{"formula": "Ge(TeO3)2", "sg": "P21/c, no. 14", "case": "at 600 K", "xc": "r2SCAN", "intragranular κ_lat along the a axis (grain size 100 nm) [W m-1 K-1]": 3.9, "intragrain lattice thermal conductivity along b for a grain size of 100 nm [W m-1 K-1]": 1.7, "intragrain lattice thermal conductivity along c for a grain size of 100 nm [W m-1 K-1]": 2.6}
{"formula": "ScWN3", "sg": "P21/m, no. 11", "case": "at 300 K", "xc": "r2SCAN", "intragranular κ_lat along the a axis (grain size 100 nm) [W m-1 K-1]": 6.8, "intragrain lattice thermal conductivity along b for a grain size of 100 nm [W m-1 K-1]": 13, "intragrain lattice thermal conductivity along c for a grain size of 100 nm [W m-1 K-1]": 5.2}
{"formula": "CaMn2O4 marokite", "case": "at 600 K", "xc": "r²SCAN+U", "intragranular κ_lat along the a axis (grain size 100 nm) [W m-1 K-1]": 2.3, "intragrain lattice thermal conductivity along b for a grain size of 100 nm [W m-1 K-1]": 2.5, "intragrain lattice thermal conductivity along c for a grain size of 100 nm [W m-1 K-1]": 3.5}
{"formula": "scheelite-type holmium vanadate", "case": "at 300 K", "xc": "r2SCAN", "intragranular κ_lat along the a axis (grain size 100 nm) [W m-1 K-1]": 4.8, "intragrain lattice thermal conductivity along b for a grain size of 100 nm [W m-1 K-1]": 4.8, "intragrain lattice thermal conductivity along c for a grain size of 100 nm [W m-1 K-1]": 4.0}
{"formula": "Sr3InP3", "sg": "Pnma", "case": "at 600 K", "xc": "r²SCAN+rVV10", "intragranular κ_lat along the a axis (grain size 100 nm) [W m-1 K-1]": 0.63, "intragrain lattice thermal conductivity along b for a grain size of 100 nm [W m-1 K-1]": 1.4, "intragrain lattice thermal conductivity along c for a grain size of 100 nm [W m-1 K-1]": 0.80}
{"formula": "In2Te2S", "sg": "Imm2, no. 44", "case": "at 300 K", "xc": "r²SCAN+rVV10", "intragranular κ_lat along the a axis (grain size 100 nm) [W m-1 K-1]": 3.0, "intragrain lattice thermal conductivity along b for a grain size of 100 nm [W m-1 K-1]": 1.8, "intragrain lattice thermal conductivity along c for a grain size of 100 nm [W m-1 K-1]": 1.1}
{"formula": "MgGaMoO4", "sg": "Imma, no. 74", "case": "at 300 K", "xc": "r²SCAN+U", "intragranular κ_lat along the a axis (grain size 100 nm) [W m-1 K-1]": 13, "intragrain lattice thermal conductivity along b for a grain size of 100 nm [W m-1 K-1]": 14, "intragrain lattice thermal conductivity along c for a grain size of 100 nm [W m-1 K-1]": 12}
{"formula": "CsTbCdTe3", "sg": "Cmcm, no. 63", "case": "at 300 K", "xc": "r²SCAN+rVV10", "intragranular κ_lat along the a axis (grain size 100 nm) [W m-1 K-1]": 1.2, "intragrain lattice thermal conductivity along b for a grain size of 100 nm [W m-1 K-1]": 0.37, "intragrain lattice thermal conductivity along c for a grain size of 100 nm [W m-1 K-1]": 0.91}
{"formula": "LiLaS2", "sg": "P21/c", "case": "at 300 K", "xc": "r2SCAN", "intragranular κ_lat along the a axis (grain size 100 nm) [W m-1 K-1]": 1.3, "intragrain lattice thermal conductivity along b for a grain size of 100 nm [W m-1 K-1]": 1.2, "intragrain lattice thermal conductivity along c for a grain size of 100 nm [W m-1 K-1]": 1.2}
{"formula": "TbCuB5O10", "sg": "Ibam, no. 72", "case": "at 600 K", "xc": "r2SCAN", "intragranular κ_lat along the a axis (grain size 100 nm) [W m-1 K-1]": 1.3, "intragrain lattice thermal conductivity along b for a grain size of 100 nm [W m-1 K-1]": 2.6, "intragrain lattice thermal conductivity along c for a grain size of 100 nm [W m-1 K-1]": 4.9}
{"formula": "Mn3Cr3O8", "sg": "C2/m, no. 12", "case": "at 600 K", "xc": "r²SCAN+U", "intragranular κ_lat along the a axis (grain size 100 nm) [W m-1 K-1]": 6.2, "intragrain lattice thermal conductivity along b for a grain size of 100 nm [W m-1 K-1]": 6.7, "intragrain lattice thermal conductivity along c for a grain size of 100 nm [W m-1 K-1]": 6.8}
{"formula": "FeTh2S5", "sg": "C2/c, no. 15", "case": "at 600 K", "xc": "r2SCAN", "intragranular κ_lat along the a axis (grain size 100 nm) [W m-1 K-1]": 0.98, "intragrain lattice thermal conductivity along b for a grain size of 100 nm [W m-1 K-1]": 0.79, "intragrain lattice thermal conductivity along c for a grain size of 100 nm [W m-1 K-1]": 1.0}
{"formula": "BaTiGe2O7", "sg": "C2, no. 5", "case": "at 300 K", "xc": "r2SCAN", "intragranular κ_lat along the a axis (grain size 100 nm) [W m-1 K-1]": 2.9, "intragrain lattice thermal conductivity along b for a grain size of 100 nm [W m-1 K-1]": 2.0, "intragrain lattice thermal conductivity along c for a grain size of 100 nm [W m-1 K-1]": 3.3}
{"formula": "KCrO2", "sg": "R-3m", "case": "at 300 K", "xc": "r²SCAN+U", "intragranular κ_lat along the a axis (grain size 100 nm) [W m-1 K-1]": 20, "intragrain lattice thermal conductivity along b for a grain size of 100 nm [W m-1 K-1]": 20, "intragrain lattice thermal conductivity along c for a grain size of 100 nm [W m-1 K-1]": 8.0}
{"formula": "alpha-lithium hexahydroaluminate", "case": "at 300 K", "xc": "r2SCAN", "intragranular κ_lat along the a axis (grain size 100 nm) [W m-1 K-1]": 5.4, "intragrain lattice thermal conductivity along b for a grain size of 100 nm [W m-1 K-1]": 5.4, "intragrain lattice thermal conductivity along c for a grain size of 100 nm [W m-1 K-1]": 4.8}
{"formula": "NiAs2O4", "sg": "P42/mbc, no. 135", "case": "at 600 K", "xc": "r²SCAN+U", "intragranular κ_lat along the a axis (grain size 100 nm) [W m-1 K-1]": 2.1, "intragrain lattice thermal conductivity along b for a grain size of 100 nm [W m-1 K-1]": 2.1, "intragrain lattice thermal conductivity along c for a grain size of 100 nm [W m-1 K-1]": 3.5}
{"formula": "K3Cu2O4", "sg": "Cmcm, no. 63", "case": "at 600 K", "xc": "r2SCAN", "intragranular κ_lat along the a axis (grain size 100 nm) [W m-1 K-1]": 1.2, "intragrain lattice thermal conductivity along b for a grain size of 100 nm [W m-1 K-1]": 0.78, "intragrain lattice thermal conductivity along c for a grain size of 100 nm [W m-1 K-1]": 2.0}
{"formula": "BaNi(PO4)2", "sg": "P-3, no. 147", "case": "at 600 K", "xc": "r²SCAN+U", "intragranular κ_lat along the a axis (grain size 100 nm) [W m-1 K-1]": 2.8, "intragrain lattice thermal conductivity along b for a grain size of 100 nm [W m-1 K-1]": 2.8, "intragrain lattice thermal conductivity along c for a grain size of 100 nm [W m-1 K-1]": 1.1}
{"formula": "CuAu-ordered GaAlN2", "case": "at 300 K", "xc": "r2SCAN", "intragranular κ_lat along the a axis (grain size 100 nm) [W m-1 K-1]": 55, "intragrain lattice thermal conductivity along b for a grain size of 100 nm [W m-1 K-1]": 55, "intragrain lattice thermal conductivity along c for a grain size of 100 nm [W m-1 K-1]": 29}
{"formula": "ErZnAsO", "sg": "P4/nmm, no. 129", "case": "at 600 K", "xc": "r2SCAN", "intragranular κ_lat along the a axis (grain size 100 nm) [W m-1 K-1]": 3.0, "intragrain lattice thermal conductivity along b for a grain size of 100 nm [W m-1 K-1]": 3.0, "intragrain lattice thermal conductivity along c for a grain size of 100 nm [W m-1 K-1]": 0.83}
{"formula": "wurtzite boron monophosphide", "sg": "P63mc, no. 186", "case": "at 300 K", "xc": "r2SCAN", "intragranular κ_lat along the a axis (grain size 100 nm) [W m-1 K-1]": 98, "intragrain lattice thermal conductivity along b for a grain size of 100 nm [W m-1 K-1]": 98, "intragrain lattice thermal conductivity along c for a grain size of 100 nm [W m-1 K-1]": 82}
{"formula": "TiSi2O6", "sg": "C2/c, no. 15", "case": "at 300 K", "xc": "r2SCAN", "intragranular κ_lat along the a axis (grain size 100 nm) [W m-1 K-1]": 5.6, "intragrain lattice thermal conductivity along b for a grain size of 100 nm [W m-1 K-1]": 5.8, "intragrain lattice thermal conductivity along c for a grain size of 100 nm [W m-1 K-1]": 10}
{"formula": "GaSe2", "sg": "P1, no. 1", "case": "at 300 K", "xc": "r²SCAN+rVV10", "intragranular κ_lat along the a axis (grain size 100 nm) [W m-1 K-1]": 4.5, "intragrain lattice thermal conductivity along b for a grain size of 100 nm [W m-1 K-1]": 1.5, "intragrain lattice thermal conductivity along c for a grain size of 100 nm [W m-1 K-1]": 1.9}
{"formula": "BiGaTe", "sg": "Pm", "case": "at 300 K", "xc": "r²SCAN+rVV10", "intragranular κ_lat along the a axis (grain size 100 nm) [W m-1 K-1]": 1.3, "intragrain lattice thermal conductivity along b for a grain size of 100 nm [W m-1 K-1]": 3.4, "intragrain lattice thermal conductivity along c for a grain size of 100 nm [W m-1 K-1]": 0.53}
{"formula": "CuCdAlS3", "sg": "Cm, no. 8", "case": "at 300 K", "xc": "r2SCAN", "intragranular κ_lat along the a axis (grain size 100 nm) [W m-1 K-1]": 2.0, "intragrain lattice thermal conductivity along b for a grain size of 100 nm [W m-1 K-1]": 3.8, "intragrain lattice thermal conductivity along c for a grain size of 100 nm [W m-1 K-1]": 1.9}
{"formula": "YS2", "sg": "P21/c", "case": "at 600 K", "xc": "r2SCAN", "intragranular κ_lat along the a axis (grain size 100 nm) [W m-1 K-1]": 1.2, "intragrain lattice thermal conductivity along b for a grain size of 100 nm [W m-1 K-1]": 1.4, "intragrain lattice thermal conductivity along c for a grain size of 100 nm [W m-1 K-1]": 1.4}
{"formula": "NiPt2O6", "sg": "P-31m, no. 162", "case": "at 600 K", "xc": "r²SCAN+U", "remark": "metallic, and in good metals electrons carry most of the heat; the lattice part leaves out scattering by electrons, so may be too high", "intragranular κ_lat along the a axis (grain size 100 nm) [W m-1 K-1]": 8.8, "intragrain lattice thermal conductivity along b for a grain size of 100 nm [W m-1 K-1]": 8.8, "intragrain lattice thermal conductivity along c for a grain size of 100 nm [W m-1 K-1]": 3.7}
{"formula": "BaMg2BiSb", "sg": "P3m1, no. 156", "case": "at 600 K", "xc": "r²SCAN+rVV10", "intragranular κ_lat along the a axis (grain size 100 nm) [W m-1 K-1]": 1.9, "intragrain lattice thermal conductivity along b for a grain size of 100 nm [W m-1 K-1]": 1.9, "intragrain lattice thermal conductivity along c for a grain size of 100 nm [W m-1 K-1]": 1.5}
{"formula": "Ca2InVO6", "sg": "P21/c", "case": "at 300 K", "xc": "r2SCAN", "intragranular κ_lat along the a axis (grain size 100 nm) [W m-1 K-1]": 2.8, "intragrain lattice thermal conductivity along b for a grain size of 100 nm [W m-1 K-1]": 2.7, "intragrain lattice thermal conductivity along c for a grain size of 100 nm [W m-1 K-1]": 2.9}
{"formula": "BaGeP2", "sg": "I-42d", "case": "at 600 K", "xc": "r²SCAN+rVV10", "intragranular κ_lat along the a axis (grain size 100 nm) [W m-1 K-1]": 0.84, "intragrain lattice thermal conductivity along b for a grain size of 100 nm [W m-1 K-1]": 0.84, "intragrain lattice thermal conductivity along c for a grain size of 100 nm [W m-1 K-1]": 0.54}
{"formula": "Pr2TiO5", "sg": "Pnma, no. 62", "case": "at 600 K", "xc": "r2SCAN", "intragranular κ_lat along the a axis (grain size 100 nm) [W m-1 K-1]": 1.7, "intragrain lattice thermal conductivity along b for a grain size of 100 nm [W m-1 K-1]": 3.2, "intragrain lattice thermal conductivity along c for a grain size of 100 nm [W m-1 K-1]": 1.6}
{"formula": "GeSi2As3", "sg": "C2/m, no. 12", "case": "at 300 K", "xc": "r²SCAN+rVV10", "intragranular κ_lat along the a axis (grain size 100 nm) [W m-1 K-1]": 2.5, "intragrain lattice thermal conductivity along b for a grain size of 100 nm [W m-1 K-1]": 19, "intragrain lattice thermal conductivity along c for a grain size of 100 nm [W m-1 K-1]": 3.7}